DFT results

α-cristobalite SiO2(101) with 4.9 single silanols per nm², reaction O-H* + SiMe3Cl + NMe3 → O-SiMe3* + NMe3·HCl (first ligand exchange), 1.63 nm² cell by ωB97M-V//r2SCAN+rVV10 (remark: not checked against measurements) -> co-adsorption energy of both molecules before reaction (negative if bound) -1.44 eV, reaction energy (from the separated reactants to the separated products) -0.91 eV, reaction energy (from the separated reactants to the separated products, at the best site found) -0.99 eV, reaction energy (from the separated reactants to the adsorbed products, before desorption) -1.41 eV, desorption energy of the gaseous product 0.49 eV
Si(100)-(2×1), with one OH and one H on each dimer, and every OH on the same side of the row, etch step (*Si)2(*SiH)Si(OH) + HF(g) + H2O(g) → (*Si)(*SiH)SiF(OH) + *SiH + H2O(g) (HF breaking the Si-Si back bond, with H2O as the proton's relay), 1.18 nm² cell by RPBE//r2SCAN+rVV10 (remark: not checked against measurements) -> co-adsorption energy of both molecules before reaction (negative if bound) -0.67 eV, reaction energy (from the separated reactants to the separated products) -0.38 eV, reaction energy (from the separated reactants to the adsorbed products, before desorption) -0.45 eV, desorption energy of the gaseous product 0.07 eV
(100) germanium with a 2×1 dimer reconstruction and every dimer atom singly H-terminated, etch step (*Ge)2(*GeH)GeH + HF(g) + H2O(g) → (*Ge)2GeHF + *GeH2 + H2O(g) (HF breaking the Ge-Ge dimer bond, with H2O as the proton's relay), 1.28 nm² surface cell by RPBE//r2SCAN+rVV10 (remark: not checked against measurements) -> co-adsorption energy of both molecules before reaction (negative if bound) -0.22 eV, reaction energy (from the separated reactants to the separated products) 0.00 eV, reaction energy (from the separated reactants to the adsorbed products, before desorption) 0.00 eV, desorption energy of the gaseous product 0.00 eV
(0001) face of beta-Si₃N₄ carrying 6.0 NH₂ and 6.0 NH groups per square nanometer, etch step (*N)2(*NH)SiF + HF(g) + H2O(g) → (*N)2SiF2···*NH2 + H2O(g) (HF adding across the Si-N back bond (to *NH), with H2O as the proton's relay; biaxially strained by +4%), 1.62 nm² surface cell by HSE06-D3(BJ)//r2SCAN+rVV10 with a CCSD(T) cluster correction (remark: not checked against measurements) -> co-adsorption energy of both molecules before reaction (negative if bound) -1.08 eV, reaction energy (from the separated reactants to the separated products) 0.13 eV, reaction energy (from the separated reactants to the adsorbed products, before desorption) -0.42 eV, desorption energy of the gaseous product 0.55 eV
Si0.5Ge0.5(100), with OH on each dimer's Si and H on its Ge, on alternate sides of the row, etch step (*Ge)(*GeH)(*Si)Si(OH) + H2O(g) + H2O(g) → (*Ge)(*GeH)Si(OH)2 + *SiH + H2O(g) (H2O breaking the Si-Si back bond, with a second H2O as the proton's relay), at the Si that starts bonded to O at 1.66, Si at 2.36, Ge at 2.40 and Ge at 2.47 Å, whose 2.36 Å bond breaks, 1.22 nm² cell by RPBE//r2SCAN+rVV10 (remark: not checked against measurements; one random arrangement of the alloy) -> co-adsorption energy of both molecules before reaction (negative if bound) -0.60 eV, reaction energy (from the separated reactants to the separated products) 0.00 eV, reaction energy (from the separated reactants to the separated products, at the best site found) -0.10 eV, reaction energy (from the separated reactants to the adsorbed products, before desorption) 0.01 eV, desorption energy of the gaseous product -0.01 eV